At the r2SCAN level, Fe₁₆ScTi₃Zr₄ (P3m1) shows a net magnetization of 1.18 μB per atom.
According to r2SCAN+rVV10, Mn₂P₂Y (I4/mmm) (remark: the magnetic order is undecided) has a net magnetization of 0.00 μB per atom.